Computed values

| compound | case | method | remark | initial-state adsorption energy E_ads (negative values indicate binding) [eV] | final-state energy before desorption, relative to the separated reactants [eV] | ΔE (separated reactants → separated products, most stable surface structure found) [eV] |
|---|---|---|---|---|---|---|
| (101) surface of α-cristobalite SiO2 with 4.9 F/nm² | ligand transfer F* + Htfac → tfac* + HF (tfac = trifluoroacetylacetonate), which hands tfac to a top Si atom (originally bonded to 3 O and 1 F), cell area 1.63 nm² | ωB97M-V//r2SCAN+rVV10 | not checked against measurements | -0.59 | 0.59 | 0.52 |